Relaxed structures from a DFT study of OH adsorbed on Ir(111) precovered with 2.9 CH2CHCH2 per nm²

They can include metastable forms and reference structures, such as a clean host or a free molecule. Learned potentials proposed many of the starting structures, and made any amorphous part.

A slab (C9H16Ir96O), relaxed in rev-vdW-DF2 with the first 64 atoms held:
122
Lattice="10.9144 0 0 -5.4572 9.4522 0 0 0 27.5" pbc="T T F"
Ir 1.364 0.788 6
Ir 4.093 0.788 6
Ir 6.822 0.788 6
Ir 9.55 0.788 6
Ir 0 3.151 6
Ir 2.729 3.151 6
Ir 5.457 3.151 6
Ir 8.186 3.151 6
Ir -1.364 5.514 6
Ir 1.364 5.514 6
Ir 4.093 5.514 6
Ir 6.822 5.514 6
Ir -2.729 7.877 6
Ir 0 7.877 6
Ir 2.729 7.877 6
Ir 5.457 7.877 6
Ir 0 0 8.228
Ir 2.729 0 8.228
Ir 5.457 0 8.228
Ir 8.186 0 8.228
Ir -1.364 2.363 8.228
Ir 1.364 2.363 8.228
Ir 4.093 2.363 8.228
Ir 6.822 2.363 8.228
Ir -2.729 4.726 8.228
Ir 0 4.726 8.228
Ir 2.729 4.726 8.228
Ir 5.457 4.726 8.228
Ir -4.093 7.089 8.228
Ir -1.364 7.089 8.228
Ir 1.364 7.089 8.228
Ir 4.093 7.089 8.228
Ir 0 1.575 10.456
Ir 2.729 1.575 10.456
Ir 5.457 1.575 10.456
Ir 8.186 1.575 10.456
Ir -1.364 3.938 10.456
Ir 1.364 3.938 10.456
Ir 4.093 3.938 10.456
Ir 6.822 3.938 10.456
Ir -2.729 6.301 10.456
Ir 0 6.301 10.456
Ir 2.729 6.301 10.456
Ir 5.457 6.301 10.456
Ir -4.093 8.665 10.456
Ir -1.364 8.665 10.456
Ir 1.364 8.665 10.456
Ir 4.093 8.665 10.456
Ir 1.364 0.788 12.684
Ir 4.093 0.788 12.684
Ir 6.822 0.788 12.684
Ir 9.55 0.788 12.684
Ir 0 3.151 12.684
Ir 2.729 3.151 12.684
Ir 5.457 3.151 12.684
Ir 8.186 3.151 12.684
Ir -1.364 5.514 12.684
Ir 1.364 5.514 12.684
Ir 4.093 5.514 12.684
Ir 6.822 5.514 12.684
Ir -2.729 7.877 12.684
Ir 0 7.877 12.684
Ir 2.729 7.877 12.684
Ir 5.457 7.877 12.684
Ir 4.095 2.344 14.889
Ir -1.363 2.372 14.913
Ir 1.375 2.358 14.894
Ir 6.835 2.351 14.9
Ir -2.71 4.72 14.895
Ir -0.005 4.718 14.908
Ir 2.736 4.738 14.9
Ir 5.461 4.729 14.898
Ir -1.355 7.102 14.918
Ir 4.091 7.079 14.911
Ir 6.821 7.078 14.889
Ir -2.71 9.447 14.912
Ir 0.015 9.428 14.941
Ir 2.721 9.449 14.93
Ir 5.452 9.444 14.878
Ir 1.39 7.096 14.954
Ir 0.031 1.545 17.047
Ir 5.479 1.603 17.044
Ir 1.379 3.918 17.038
Ir 4.108 3.902 17.038
Ir 6.806 3.946 17.043
Ir -2.731 6.295 17.048
Ir -4.125 8.646 17.041
Ir 4.131 8.689 17.045
Ir -0.011 6.283 17.052
Ir 2.708 1.581 17.176
Ir 8.211 1.588 17.164
Ir 5.482 6.283 17.167
Ir -1.394 8.644 17.244
Ir 1.364 8.667 17.166
Ir -1.344 3.951 17.291
Ir 2.728 6.263 17.256
O 1.383 8.662 19.177
C 3.999 0.294 19.285
C 2.887 1.251 19.273
C 8.391 2.006 19.257
C 8.713 3.45 19.292
C 5.082 6.228 19.261
C 3.687 6.693 19.284
C -0.883 3.978 19.409
C 2.539 5.862 19.388
C -1.583 8.334 19.39
H 1.947 9.41 19.441
H 5.005 0.697 19.456
H 7.879 4.126 19.518
H 3.527 7.759 19.483
H 2.675 4.803 19.628
H 5.211 5.2 19.629
H 1.941 0.842 19.656
H 9.194 1.383 19.68
H 7.424 1.811 19.748
H 3.137 2.208 19.749
H -0.063 3.297 19.656
H -2.558 7.913 19.653
H -0.757 4.998 19.783
H 1.621 6.323 19.758
H 5.776 6.921 19.756
H -0.709 7.786 19.751

A slab (C9H16Ir96O), relaxed in rev-vdW-DF2 with the first 64 atoms held:
122
Lattice="10.9144 0 0 -5.4572 9.4522 0 0 0 27.5" pbc="T T F"
Ir 1.364 0.788 6
Ir 4.093 0.788 6
Ir 6.822 0.788 6
Ir 9.55 0.788 6
Ir 0 3.151 6
Ir 2.729 3.151 6
Ir 5.457 3.151 6
Ir 8.186 3.151 6
Ir -1.364 5.514 6
Ir 1.364 5.514 6
Ir 4.093 5.514 6
Ir 6.822 5.514 6
Ir -2.729 7.877 6
Ir 0 7.877 6
Ir 2.729 7.877 6
Ir 5.457 7.877 6
Ir 0 0 8.228
Ir 2.729 0 8.228
Ir 5.457 0 8.228
Ir 8.186 0 8.228
Ir -1.364 2.363 8.228
Ir 1.364 2.363 8.228
Ir 4.093 2.363 8.228
Ir 6.822 2.363 8.228
Ir -2.729 4.726 8.228
Ir 0 4.726 8.228
Ir 2.729 4.726 8.228
Ir 5.457 4.726 8.228
Ir -4.093 7.089 8.228
Ir -1.364 7.089 8.228
Ir 1.364 7.089 8.228
Ir 4.093 7.089 8.228
Ir 0 1.575 10.456
Ir 2.729 1.575 10.456
Ir 5.457 1.575 10.456
Ir 8.186 1.575 10.456
Ir -1.364 3.938 10.456
Ir 1.364 3.938 10.456
Ir 4.093 3.938 10.456
Ir 6.822 3.938 10.456
Ir -2.729 6.301 10.456
Ir 0 6.301 10.456
Ir 2.729 6.301 10.456
Ir 5.457 6.301 10.456
Ir -4.093 8.665 10.456
Ir -1.364 8.665 10.456
Ir 1.364 8.665 10.456
Ir 4.093 8.665 10.456
Ir 1.364 0.788 12.684
Ir 4.093 0.788 12.684
Ir 6.822 0.788 12.684
Ir 9.55 0.788 12.684
Ir 0 3.151 12.684
Ir 2.729 3.151 12.684
Ir 5.457 3.151 12.684
Ir 8.186 3.151 12.684
Ir -1.364 5.514 12.684
Ir 1.364 5.514 12.684
Ir 4.093 5.514 12.684
Ir 6.822 5.514 12.684
Ir -2.729 7.877 12.684
Ir 0 7.877 12.684
Ir 2.729 7.877 12.684
Ir 5.457 7.877 12.684
Ir 2.748 0.001 14.908
Ir -1.354 2.375 14.89
Ir 1.38 2.357 14.901
Ir 4.1 2.352 14.889
Ir 6.828 2.366 14.908
Ir -2.721 4.717 14.915
Ir -0.009 4.72 14.917
Ir 2.743 4.736 14.899
Ir 5.469 4.731 14.91
Ir -1.356 7.103 14.921
Ir 1.379 7.104 14.934
Ir 4.095 7.087 14.918
Ir 6.818 7.078 14.88
Ir 0.025 9.43 14.941
Ir 2.736 9.442 14.928
Ir 5.458 9.442 14.89
Ir 0.022 1.575 17.049
Ir 5.493 1.596 17.044
Ir 8.216 1.564 17.04
Ir 4.107 3.902 17.043
Ir -2.74 6.317 17.045
Ir -4.084 8.653 17.023
Ir 1.388 3.921 17.056
Ir 2.736 6.238 17.142
Ir 0.011 6.279 17.053
Ir 2.716 1.581 17.169
Ir 6.821 3.944 17.179
Ir 5.458 6.303 17.179
Ir -1.374 8.639 17.248
Ir 1.389 8.651 17.164
Ir 4.157 8.693 17.156
Ir -1.335 3.937 17.287
C 3.32 6.13 19.191
C 4.682 6.74 19.169
C 4.643 8.233 19.188
O 1.394 8.736 19.172
C 4.026 0.333 19.28
C 2.904 1.277 19.27
C 8.638 3.425 19.294
C 7.248 3.919 19.267
H 5.033 0.745 19.434
C -1.121 4.249 19.419
C -1.539 8.371 19.397
H 2.089 9.378 19.408
H 8.769 2.352 19.488
H 5.599 8.686 19.491
H 3.307 5.096 19.562
H 1.966 0.864 19.665
H 3.144 2.243 19.731
H 7.152 4.941 19.661
H -1.259 5.301 19.69
H 2.553 6.748 19.69
H -2.509 7.947 19.674
H 6.537 3.237 19.753
H -0.194 3.803 19.788
H 5.438 6.262 19.817
H -0.658 7.838 19.763
H 3.831 8.642 19.813

A slab (C9H16Ir96O), relaxed in rev-vdW-DF2 with the first 64 atoms held:
122
Lattice="10.9144 0 0 -5.4572 9.4522 0 0 0 27.5" pbc="T T F"
Ir 1.364 0.788 6
Ir 4.093 0.788 6
Ir 6.822 0.788 6
Ir 9.55 0.788 6
Ir 0 3.151 6
Ir 2.729 3.151 6
Ir 5.457 3.151 6
Ir 8.186 3.151 6
Ir -1.364 5.514 6
Ir 1.364 5.514 6
Ir 4.093 5.514 6
Ir 6.822 5.514 6
Ir -2.729 7.877 6
Ir 0 7.877 6
Ir 2.729 7.877 6
Ir 5.457 7.877 6
Ir 0 0 8.228
Ir 2.729 0 8.228
Ir 5.457 0 8.228
Ir 8.186 0 8.228
Ir -1.364 2.363 8.228
Ir 1.364 2.363 8.228
Ir 4.093 2.363 8.228
Ir 6.822 2.363 8.228
Ir -2.729 4.726 8.228
Ir 0 4.726 8.228
Ir 2.729 4.726 8.228
Ir 5.457 4.726 8.228
Ir -4.093 7.089 8.228
Ir -1.364 7.089 8.228
Ir 1.364 7.089 8.228
Ir 4.093 7.089 8.228
Ir 0 1.575 10.456
Ir 2.729 1.575 10.456
Ir 5.457 1.575 10.456
Ir 8.186 1.575 10.456
Ir -1.364 3.938 10.456
Ir 1.364 3.938 10.456
Ir 4.093 3.938 10.456
Ir 6.822 3.938 10.456
Ir -2.729 6.301 10.456
Ir 0 6.301 10.456
Ir 2.729 6.301 10.456
Ir 5.457 6.301 10.456
Ir -4.093 8.665 10.456
Ir -1.364 8.665 10.456
Ir 1.364 8.665 10.456
Ir 4.093 8.665 10.456
Ir 1.364 0.788 12.684
Ir 4.093 0.788 12.684
Ir 6.822 0.788 12.684
Ir 9.55 0.788 12.684
Ir 0 3.151 12.684
Ir 2.729 3.151 12.684
Ir 5.457 3.151 12.684
Ir 8.186 3.151 12.684
Ir -1.364 5.514 12.684
Ir 1.364 5.514 12.684
Ir 4.093 5.514 12.684
Ir 6.822 5.514 12.684
Ir -2.729 7.877 12.684
Ir 0 7.877 12.684
Ir 2.729 7.877 12.684
Ir 5.457 7.877 12.684
Ir 2.725 0 14.868
Ir 10.903 0.004 14.918
Ir -1.352 2.364 14.919
Ir 1.342 2.355 14.904
Ir 4.086 2.378 14.892
Ir 6.837 2.36 14.881
Ir -2.719 4.734 14.919
Ir -0.001 4.723 14.884
Ir 2.734 4.733 14.921
Ir 5.449 4.731 14.887
Ir -1.365 7.08 14.899
Ir 4.087 7.091 14.93
Ir 6.828 7.071 14.911
Ir 0.017 9.441 14.909
Ir 2.734 9.431 14.937
Ir 1.388 7.093 14.957
Ir 2.748 1.563 17.043
Ir 8.157 1.615 17.044
Ir 1.343 3.917 17.04
Ir 6.802 3.917 17.047
Ir 0.006 6.304 17.035
Ir 5.489 6.299 17.039
Ir -4.046 8.66 17.041
Ir -1.384 8.686 17.049
Ir 5.456 1.592 17.053
Ir 4.128 8.659 17.144
Ir -1.365 3.947 17.174
Ir 4.102 3.903 17.161
Ir 1.362 8.691 17.16
Ir 0.033 1.566 17.287
Ir -2.722 6.321 17.302
Ir 2.724 6.261 17.276
O 1.189 8.82 19.167
C 4.33 8.986 19.242
C 10.084 0.975 19.295
C 3.991 4.19 19.264
C -1.556 4.358 19.261
C 3.626 5.614 19.309
C -1.822 5.812 19.286
H 6.051 0.119 19.351
C 0.483 1.514 19.405
C 2.285 6.075 19.395
C -3.124 6.378 19.422
H 9.236 1.631 19.523
H 4.427 6.326 19.541
H -0.964 6.468 19.494
H 1.308 0.831 19.631
H 1.516 5.319 19.592
H 5.152 8.371 19.637
H 3.216 3.525 19.669
H 8.52 3.769 19.661
H 4.971 3.971 19.705
H 6.965 5.716 19.702
H 3.358 8.742 19.688
H 0.616 2.518 19.812
H -0.616 4.099 19.766
H 2.057 7.065 19.791
H -3.215 7.403 19.791

A slab (C9H16Ir96O), relaxed in rev-vdW-DF2 with the first 64 atoms held:
122
Lattice="10.9144 0 0 -5.4572 9.4522 0 0 0 27.5" pbc="T T F"
Ir 1.364 0.788 6
Ir 4.093 0.788 6
Ir 6.822 0.788 6
Ir 9.55 0.788 6
Ir 0 3.151 6
Ir 2.729 3.151 6
Ir 5.457 3.151 6
Ir 8.186 3.151 6
Ir -1.364 5.514 6
Ir 1.364 5.514 6
Ir 4.093 5.514 6
Ir 6.822 5.514 6
Ir -2.729 7.877 6
Ir 0 7.877 6
Ir 2.729 7.877 6
Ir 5.457 7.877 6
Ir 0 0 8.228
Ir 2.729 0 8.228
Ir 5.457 0 8.228
Ir 8.186 0 8.228
Ir -1.364 2.363 8.228
Ir 1.364 2.363 8.228
Ir 4.093 2.363 8.228
Ir 6.822 2.363 8.228
Ir -2.729 4.726 8.228
Ir 0 4.726 8.228
Ir 2.729 4.726 8.228
Ir 5.457 4.726 8.228
Ir -4.093 7.089 8.228
Ir -1.364 7.089 8.228
Ir 1.364 7.089 8.228
Ir 4.093 7.089 8.228
Ir 0 1.575 10.456
Ir 2.729 1.575 10.456
Ir 5.457 1.575 10.456
Ir 8.186 1.575 10.456
Ir -1.364 3.938 10.456
Ir 1.364 3.938 10.456
Ir 4.093 3.938 10.456
Ir 6.822 3.938 10.456
Ir -2.729 6.301 10.456
Ir 0 6.301 10.456
Ir 2.729 6.301 10.456
Ir 5.457 6.301 10.456
Ir -4.093 8.665 10.456
Ir -1.364 8.665 10.456
Ir 1.364 8.665 10.456
Ir 4.093 8.665 10.456
Ir 1.364 0.788 12.684
Ir 4.093 0.788 12.684
Ir 6.822 0.788 12.684
Ir 9.55 0.788 12.684
Ir 0 3.151 12.684
Ir 2.729 3.151 12.684
Ir 5.457 3.151 12.684
Ir 8.186 3.151 12.684
Ir -1.364 5.514 12.684
Ir 1.364 5.514 12.684
Ir 4.093 5.514 12.684
Ir 6.822 5.514 12.684
Ir -2.729 7.877 12.684
Ir 0 7.877 12.684
Ir 2.729 7.877 12.684
Ir 5.457 7.877 12.684
Ir 0.002 0.006 14.884
Ir 8.184 0.01 14.903
Ir -1.354 2.354 14.915
Ir 1.368 2.373 14.915
Ir 4.12 2.364 14.915
Ir 6.833 2.353 14.907
Ir 0.011 4.703 14.891
Ir 5.461 4.739 14.907
Ir 8.185 4.723 14.905
Ir -1.379 7.079 14.889
Ir 1.36 7.081 14.883
Ir 4.109 7.077 14.927
Ir 6.82 7.076 14.904
Ir -2.719 9.449 14.872
Ir 5.492 0.006 14.953
Ir 2.718 4.734 14.95
Ir 2.762 1.543 17.046
Ir -1.384 3.946 17.047
Ir 6.826 3.939 17.039
Ir -0.051 6.28 17.037
Ir -1.382 8.646 17.05
Ir -4.07 8.691 17.034
Ir 4.139 8.699 17.032
Ir 4.105 3.927 17.054
Ir 2.697 6.309 17.098
Ir 1.375 8.606 17.086
Ir 0.034 1.546 17.169
Ir 8.199 1.561 17.157
Ir -2.718 6.289 17.186
Ir 5.444 1.567 17.32
Ir 1.376 3.945 17.288
Ir 5.44 6.315 17.293
O 2.114 7.533 18.853
H 1.301 7.103 19.2
C 7.787 1.566 19.25
C 0.331 1.846 19.255
C 6.383 2.019 19.307
C 0.5 3.309 19.299
C -3.161 6.274 19.274
C 6.376 6.804 19.292
C 5.253 1.16 19.433
C 1.757 3.969 19.414
C 5.187 6.03 19.423
H 6.234 3.081 19.539
H -0.402 3.901 19.508
H 6.286 7.884 19.471
H 7.936 0.547 19.635
H 1.231 1.306 19.582
H 5.422 0.104 19.662
H 8.467 2.282 19.731
H 2.634 3.367 19.674
H 5.271 4.979 19.714
H 7.83 5.246 19.657
H -0.556 1.481 19.785
H 4.322 1.566 19.837
H 1.787 4.987 19.809
H 4.275 6.526 19.766
H -2.438 6.935 19.77
